1. Np2HgBr8 (space group C2/m): DFT-HSE06 computed smallest valence-to-conduction band separation at the same k-point 0.86 eV
2. OsKF6 (space group R-3): DFT-HSE06 computed smallest valence-to-conduction band separation at the same k-point 3.81 eV
3. HfInNiS3 (space group P-1): DFT-HSE06 computed smallest valence-to-conduction band separation at the same k-point 1.30 eV
4. C6H8CuN10O2 (space group P21/c): DFT-HSE06 computed smallest valence-to-conduction band separation at the same k-point 4.12 eV